Computed values

| crystal | symmetry | case | method | remark | result |
|---|---|---|---|---|---|
| W3Mo2 | Fmmm | -3% biaxial strain in the (001) plane, other dimensions held | DFT-PBE | doubtful | energy relative to the unstrained cell 66.78 meV/atom |
| B4Co2CrNi | Pm, #6 | - | MACE-MPA-0 (machine-learned potential) | - | lowest optical phonon at the zone centre (negative if imaginary) 143.2 cm⁻¹ |
| SSeZr | P3m1, #156 | ε_[11-20] = -2.4%, uniaxial | optB88-vdW | without LO-TO splitting | highest zone-center phonon frequency 314 cm⁻¹ |
| TiYZr2 | P3m1, #156 | - | DFT-PBE | - | density of states within about 0.4 eV of the Fermi level 1.326 states/eV per atom |
| LiNaO2Zn | I4mm, #107 | at a pressure of 7.5 GPa | DFT-PBEsol | - | calculated smallest direct gap 2.207 eV |
| CaF6NiSr | Aea2, #41 | - | PBE+U | - | lattice constant a 5.577 Å; lattice constant b 5.583 Å; lattice constant c 16.52 Å |
| CGe2Pb | P3m1, #156 | under biaxial strain of -3% in the (0001) plane, other dimensions fixed | rev-vdW-DF2 | - | density of states within about 0.2 eV of the Fermi level 0.433 states/eV per atom; mean Fermi velocity 5.839 10⁵ m/s; mean in-plane stress, positive in tension -7.492 GPa |
| Sr2ZrTiO6 | Pmm2 | at 8 GPa | DFT-r2SCAN | - | volume 12.7 Å³ per atom |
| LuO7Si2Y | C2, #5 | - | DFT-PBE | - | mean electron effective mass 0.49 electron masses |
| bromine trifluoride | Cmc2_1, #36 | - | PBE0 | - | calculated band gap 4.50 eV |
| ordered Ta0.375Nb0.625N | P3m1, #156 | - | PET-OMat-S (machine-learned potential) | - | lowest optical phonon at the zone centre (negative if imaginary) 58.22 cm⁻¹ |
| Ba4O8SnZr | C2/m, #12 | - | DFT (LDA) | - | lattice constant a 13.90 Å; lattice constant b 4.141 Å; lattice constant c 8.232 Å; density 6.513 g/cm³; mean distance to the nearest neighbour 2.223 Å; β of the conventional cell 107.2 ° |